r²SCAN gives Cu2O2ScSeTeY [Imm2] a mean Te–neighbor distance (4 nearest neighbors) of 2.623 Å.
LDA predicts that P substituting for O in Ca3Cu2O4Cl2 [I4/mmm] (25% P) has an electronic density of states near the Fermi level (within about 0.4 eV) of 0.328 states/eV per atom.
Experiment gives Mn2Si2Y (I4/mmm) an ordered moment of 2.4 μB (for Mn). GGA-PBEsol predicts that Mn2Si2Y [I4/mmm] has an electronic density of states near the Fermi level (within about 0.4 eV) of 0.613 states/eV per atom, a degree of spin polarisation around EF of -6.02 % and a maximum local spin moment of 1.766 μB.
r2SCAN+D3(BJ) predicts that O2SrTl2 [R-3m] has a CBM effective mass of 0.27 m_e.
GGA-PBEsol gives germanium replacing aluminum in Heusler AlNbRu2 (1 in 8) an electronic density of states near the Fermi level (within about 0.4 eV) of 0.260 states/eV per atom.
HSE06 predicts that the (010) surface of Pt6Ge3Si [Amm2] (3.5 Å film) has a calculated band gap Eg of 0.43 eV.
MACE-MPA-0 (machine-learned potential) gives Mg4O12Ti3Zr [P-1] a Debye temperature from elastic constants of 724.2 K.
r²SCAN predicts that a neutral Hf vacancy (13-fold site) in Hf3ZrRh2 [P4/mmm] (24-atom cell, from the pure elements) has an E_f of 2.55 eV.